First-principles data

Task: estimate the MACE-MPA-0 (machine-learned potential) result for AuAg2MnS4 (I-42m) (+0.5% (001) biaxial strain) (remark: doubtful: it relaxed to a cell whose proportions differ from the given one's by over 8%; without LO-TO splitting).
Answer: maximum zone-center phonon frequency (no LO-TO splitting) 343 1/cm